When AgO in P42/mmc (r2SCAN-optimized geometry) is calculated with HSE06, the ρλ along the a axis at constant λ is 24.0 ×10⁻¹⁶ Ω m², the product of bulk resistivity and electron mean free path for current along c, with constant mean free path is 14.5 ×10⁻¹⁶ Ω m² and the resistivity × mean free path (constant MFP, based on direction-averaged conductivity) is 19.7 ×10⁻¹⁶ Ω m². We ran r2SCAN (VASP) on Rh in Fm-3m (remark: not checked against measurements) and found that its ρλ at constant λ is 3.26 ×10⁻¹⁶ Ω m². We ran LAK on CaRh2B2 in Fddd (structure optimized with r2SCAN, axes chosen so that c > b > a) and found that its ρλ along the a axis at constant λ is 36.0 ×10⁻¹⁶ Ω m², its resistivity–mean free path product for transport along b, constant-λ approximation is 32.9 ×10⁻¹⁶ Ω m², its product of bulk resistivity and electron mean free path for current along c, with constant mean free path is 65.0 ×10⁻¹⁶ Ω m² and its resistivity × mean free path (constant MFP, based on direction-averaged conductivity) is 40.8 ×10⁻¹⁶ Ω m². When hexagonal Ni3Sn (r2SCAN-optimized geometry) is calculated with r²SCAN, the ρλ along the a axis at constant λ is 19.5 ×10⁻¹⁶ Ω m², the product of bulk resistivity and electron mean free path for current along c, with constant mean free path is 7.46 ×10⁻¹⁶ Ω m² and the resistivity × mean free path (constant MFP, based on direction-averaged conductivity) is 12.7 ×10⁻¹⁶ Ω m². When Heusler Ni2NbAl is calculated with TASK (remark: not checked against measurements; the lattice has imaginary phonons at 295 K in one or more functionals), the ρλ at constant λ is 12.6 ×10⁻¹⁶ Ω m². We ran r2SCAN+SOC on ordered PtCd0.5Zn0.5 in P4/mmm (remark: not checked against measurements) and found that its ρλ along the a axis at constant λ is 13.3 ×10⁻¹⁶ Ω m², its product of bulk resistivity and electron mean free path for current along c, with constant mean free path is 10.2 ×10⁻¹⁶ Ω m² and its direction-averaged ρ₀λ product (constant mean free path approximation) is 12.1 ×10⁻¹⁶ Ω m². We ran TASK on Mg2Ni3P in R-3m (remark: not checked against measurements) and found that its ρλ along the a axis at constant λ is 16.1 ×10⁻¹⁶ Ω m², its product of bulk resistivity and electron mean free path for current along c, with constant mean free path is 6.22 ×10⁻¹⁶ Ω m² and its direction-averaged ρ₀λ product (constant mean free path approximation) is 10.5 ×10⁻¹⁶ Ω m². We ran r²SCAN on RbAu3Ga2 in Pnma (r2SCAN-relaxed structure, b < c < a) and found that its ρλ along the a axis at constant λ is 34.2 ×10⁻¹⁶ Ω m², its resistivity–mean free path product for transport along b, constant-λ approximation is 19.7 ×10⁻¹⁶ Ω m², its product of bulk resistivity and electron mean free path for current along c, with constant mean free path is 57.6 ×10⁻¹⁶ Ω m² and its resistivity × mean free path (constant MFP, based on direction-averaged conductivity) is 30.8 ×10⁻¹⁶ Ω m².